crystal, space group, theory, remark, result
ordered SrPd2As1.5P0.5, P-4m2, r²SCAN, -, wavelength (dip in reflectance) 410 nm; reflectance (dip in reflectance) 21 %
Nb4Sn2CN, P-3m1, r²SCAN, -, interband ε2 (0.5 eV) 83; interband ε2 (0.75 eV) 41; interband ε2 (1 eV) 35; interband ε2 (1.25 eV) 29; interband ε2 (1.5 eV) 27; interband ε2 (2 eV) 16
thallium manganese protactinium sulfide Tl2MnPa2S6, C2/m, r²SCAN+rVV10, -, calculated least direct gap 0.28 eV; calculated band gap with spin-orbit coupling 0.00 eV
ordered Cs0.5Rb0.5TlCl4, I-4, r²SCAN+rVV10, -, hole mass (in the ab plane) 11 m_e; hole mass (along c) 27 m_e
C10H8CdN6Se2, P21/c, r²SCAN+rVV10 shifted to the HSE06 gap, -, refractive index at long wavelengths 1.86; electronic permittivity 3.46; refractive index at 589 nm 1.91; birefringence at long wavelengths 0.379; birefringence at 589 nm 0.418; Abbe number 22
palladium indium telluride Pd8InTe2, C2/m, r²SCAN, -, unscreened plasma energy of free electrons 3.94 eV; least unscreened plasma energy over polarisations 2.70 eV; plasmonic quality −ε1/ε2 at 633 nm 0.35; sunlight absorbed by an opaque piece 38 %; daylight through a 10 nm film 24 %; width of hyperbolic range 0.00 eV
CaFeP2O7, P-1, HSE06, -, calculated band gap 4.29 eV
La2AuO4, I4/mmm, r²SCAN, -, interband ε2 (3 eV) 0.65; interband ε2 (5 eV) 2.4
LiSiSe2, P-1, r²SCAN, -, formation energy -0.86 eV/atom
lanthanum nickel silicide LaNi2Si2, P4/nmm, r²SCAN, -, volume 16.1 Å³/atom
NbON, P21/m, r²SCAN shifted to the HSE06 gap, -, refractive index at long wavelengths 2.92; electronic permittivity 8.54; refractive index at 589 nm 3.16; birefringence at long wavelengths 0.268; birefringence at 589 nm 0.380; onset of direct absorption at 1 per μm 2.69 eV
Ag2Zn3Ga8, Cmmm, r²SCAN, -, interband ε2 (3 eV) 10; interband ε2 (5 eV) 2.9
cesium lithium strontium chloride Cs2LiSrCl5, Cmc21, r²SCAN+rVV10, -, formation energy -2.46 eV/atom
La5NiIn2, Pbam, r²SCAN, -, "electrons per atom (filled shells, La 5d) 2.2; band centre from the Fermi level (filled shells, La 5d) -1.33 eV; electrons per atom (filled shells, La 4f) 0.1; band centre from the Fermi level (filled shells, La 4f) -1.05 eV; electrons per atom (filled shells, Ni 3d) 8.8; band centre from the Fermi level (filled shells, Ni 3d) -2.21 eV"
SrFeRhGe2, I-4m2, r²SCAN, -, log moment slope with log volume 0.42; hydrostatic bulk modulus 76.4 GPa
intermetallic YNi4Cu, Cmmm, r²SCAN, "metallic, and in good metals electrons carry most of the heat", bulk over shear modulus 2.19; longitudinal sound speed 5.59 km/s; transverse sound speed 2.97 km/s; mean sound speed 3.32 km/s; Debye temperature 416 K; minimum lattice thermal conductivity 1.1 W/(m K)
cesium magnesium scandium bromide CsMgScBr6, P312, r²SCAN + spin-orbit coupling, -, valence spin splitting 0.00 meV; conduction spin splitting 0.00 meV
Hf5Sn3O, P63/mcm, r²SCAN, -, plasma frequency 3.05 eV; rms Fermi velocity 3.86 ×10⁵ m/s; resistivity times mean free path 23.0 ×10⁻¹⁶ Ω m²; lowest plasma frequency 2.35 eV; highest plasma frequency 4.12 eV; resistivity times mean free path along best axis 14.5 ×10⁻¹⁶ Ω m²
intermetallic MgCu2In, P63/mmc, r²SCAN, -, unscreened plasma energy of free electrons 7.12 eV; least unscreened plasma energy over polarisations 5.67 eV; lowest plasmon 12.59 eV; plasmonic quality −ε1/ε2 at 633 nm 0.36; sunlight absorbed by an opaque piece 29 %; daylight through a 10 nm film 20 %
K2Au(IO3)5, Cmc21, r²SCAN, -, "electrons per atom (filled shells, O 2p) 4.9; band centre from the valence band top (filled shells, O 2p) -2.27 eV"
Rb2FeTe3O12, R-3m, r²SCAN shifted to the HSE06 gap, -, calculated onset above band gap 0.15 eV; onset of direct absorption at 10 per μm 3.02 eV; direct absorption at 589 nm 0.39 per μm; efficiency of an ideal solar cell 0.5 μm thick by direct absorption 23.7 %
tantalum ruthenium silicide TaRuSi, Ima2, r²SCAN, -, nearest neighbours (Ru–Si) 2.44 Å; nearest neighbours (Ta–Si) 2.56 Å
AuSbSe, Pca21, r²SCAN+rVV10, -, "electrons per atom (filled shells, Au 5d) 9.5; band centre from the valence band top (filled shells, Au 5d) -4.63 eV; electrons per atom (filled shells, Sb 5s) 1.8; band centre from the valence band top (filled shells, Sb 5s) -8.98 eV; electrons per atom (filled shells, Sb 5p) 3.1; band centre from the valence band top (filled shells, Sb 5p) -3.25 eV"
Na2TeBr6, R-3, r²SCAN+rVV10, -, distance to the next valence band 0.43 eV